Computed values

ZrMo₂(110)/Cu(110) junction, fit 4 by r2SCAN+rVV10 => ideal work of separation 3.82 J m-2, shortest film–substrate distance 2.38 Å, CPD -0.660 eV